First-principles data

At the SOGGA level, In incorporated on the Pd sublattice in Ag1 Ge2 Pd1 Sr1 [I-4m2] (1 out of 5) (remark: doubtful: it includes the strain energy of another functional's geometry) shows a substitution energy of 0.6 eV.

According to WC, Al incorporated on the Si sublattice (site 1 of 4) in C5 Si4 Sn1 [Cm] (1 out of 12) (remark: doubtful: it includes the strain energy of another functional's geometry) has a substitution energy of 1.4 eV.

According to PBEsol, Se incorporated on the Ge sublattice (6-fold site) in post-titanite CaGe₂O₅ (1 out of 8) has a substitution energy of 4.0 eV.

At the PBEsol level, Ge incorporated on the Al sublattice in Al1 As3 In2 [Cm] (1 out of 5) (remark: doubtful) shows a substitution energy of 1.2 eV.

According to SCAN, Li incorporated on the Pd sublattice (site 2 of 3) in Mg2 Pd3 Sn2 [R3m] (1 out of 12) (remark: doubtful: it includes the strain energy of another functional's geometry) has a substitution energy of 1.0 eV.

According to AM05, Cd incorporated on the Si sublattice in O4 Si1 Zr1 [I4₁/amd] (1 out of 6) (remark: doubtful: it includes the strain energy of another functional's geometry) has a substitution energy of 11.2 eV.

According to r2SCAN, Bi incorporated on the Cd sublattice in B2 Cd1 Ge1 O6 [R-3] (1 out of 4) (remark: doubtful) has a substitution energy of 3.3 eV.

At the N12 level, Bi incorporated on the Sc sublattice (next to 3 Se) in Co2 Sc7 Se2 [Imm2] (1 out of 21) (remark: doubtful: it includes the strain energy of another functional's geometry) shows a substitution energy of 0.7 eV.

According to MACE-MPA-0 (machine-learned potential), C incorporated on the N sublattice (site 3 of 4) in As1 In6 N4 P1 [P3m1] (1 out of 12) has a substitution energy of 1.7 eV.

According to HSE06+D3(BJ), Si substituting for Bi (next to 3 Bi) in Bi3Te2S [P-3m1] (1 in 18) (remark: doubtful: it includes the strain energy of another functional's geometry) has a substitution energy of 1.1 eV.

According to r2SCAN, Ga incorporated on the Pd sublattice in Pd2 Ti1 [I4/mmm] (1 out of 18) has a substitution energy of -0.7 eV.

According to r²SCAN+rVV10, Ta incorporated on the vanadium sublattice in Mg2 Ni9 V1 [P4/mmm] (1 out of 4) (remark: doubtful: it includes the strain energy of another functional's geometry) has a substitution energy of -0.4 eV.